Simulation summary

Within r2SCAN, dehydrated K-natrolite (Al$_2$K$_2$O$_{10}$Si$_3$) is found to have a nearest neighbours (Si–O) of 1.61 Å, a nearest neighbours (Al–O) of 1.74 Å and a nearest neighbours (K–O) of 2.78 Å.

LaMg$_3$Y$_2$ in P4/mmm, tetragonal was studied in r2SCAN, where its nearest neighbours (Y–Mg) equals 3.29 Å and its nearest neighbours (La–Mg) equals 3.46 Å.

Within r²SCAN+rVV10, Tl2U3Te6 in C2/m is found to have a nearest neighbours (U–Te) of 3.11 Å and a nearest neighbours (Tl–Te) of 3.42 Å.

AuIr$_3$Y$_4$ in P4/mmm, tetragonal was studied in r2SCAN, where its nearest neighbours (Y–Ir) equals 2.94 Å and its nearest neighbours (Y–Au) equals 3.11 Å.

AlHfNiZn in F$\bar{4}$3m, cubic was studied in r2SCAN, where its nearest neighbours (Hf–Ni) equals 2.67 Å, its nearest neighbours (Ni–Al) equals 2.67 Å and its nearest neighbours (Zn–Al) equals 2.67 Å.

Within r²SCAN+rVV10, BaBiPd in P6$_3$/mmc, hexagonal is found to have a nearest neighbours (Pd–Bi) of 2.71 Å and a nearest neighbours (Ba–Pd) of 3.65 Å.

Within r2SCAN, AsHPuRh in P4/nmm, tetragonal is found to have a nearest neighbours (Pu–H) of 2.32 Å and a nearest neighbours (Rh–As) of 2.49 Å.

Within r2SCAN, Fe6SnSi in P4/mmm is found to have a nearest neighbours (Fe–Fe) of 2.48 Å, a nearest neighbours (Fe–Si) of 2.48 Å and a nearest neighbours (Fe–Sn) of 2.66 Å.

SrCa2Pt7B2 in R-3m was studied in r2SCAN, where its nearest neighbours (Pt–B) equals 2.17 Å, its nearest neighbours (Pt–Pt) equals 2.75 Å, its nearest neighbours (Sr–Pt) equals 3.15 Å and its nearest neighbours (Ca–Pt) equals 3.20 Å.

IrRhTa$_6$ in Pm$\bar{3}$, cubic was studied in r2SCAN, where its nearest neighbours (Ta–Ta) equals 2.57 Å, its nearest neighbours (Ta–Ir) equals 2.87 Å and its nearest neighbours (Ta–Rh) equals 2.87 Å.

Within r2SCAN, Co$_6$MoTi in Pmm2, orthorhombic is found to have a nearest neighbours (Co–Co) of 2.39 Å, a nearest neighbours (Ti–Co) of 2.50 Å and a nearest neighbours (Mo–Co) of 2.51 Å.

Within r²SCAN+U, Ag$_2$CuF$_4$ in Cmmm, orthorhombic is found to have a nearest neighbours (Cu–F) of 1.93 Å and a nearest neighbours (Ag–F) of 2.38 Å.

Ga$_4$LaSc$_2$ in Immm, orthorhombic was studied in r2SCAN, where its nearest neighbours (Ga–Ga) equals 2.50 Å, its nearest neighbours (Sc–Ga) equals 2.82 Å and its nearest neighbours (La–Ga) equals 3.21 Å.

Within r²SCAN+rVV10, AuInSi$_2$Te$_6$ in C2/c, monoclinic is found to have a nearest neighbours (Si–Te) of 2.49 Å, a nearest neighbours (Au–Te) of 2.59 Å and a nearest neighbours (In–Te) of 2.84 Å.

Cu$_2$Hf$_2$Sn in P4/mbm, tetragonal was studied in r2SCAN, where its nearest neighbours (Cu–Cu) equals 2.38 Å, its nearest neighbours (Cu–Sn) equals 2.62 Å and its nearest neighbours (Hf–Cu) equals 2.79 Å.

Within r²SCAN+rVV10, As$_5$Ba$_8$F in I$\bar{4}$, tetragonal is found to have a nearest neighbours (Ba–F) of 3.16 Å and a nearest neighbours (Ba–As) of 3.19 Å.